Simulation summary

Formula	Functional	net magnetization [μ_B/atom]	experiment
D03 triiron silicide	PBE	1.2	saturation moment per atom = 1.21 μB (D0_3 (AlFe3 type), 6.5 K)